{"compound": "B diffusion along the Rh Σ5(001) twist GB (fcc)", "method": "PBEsol", "remark": "the same calculation in r2SCAN missed its lab check", "energy of substitutional B relative to the lowest-energy B configuration there [eV]": 1.22}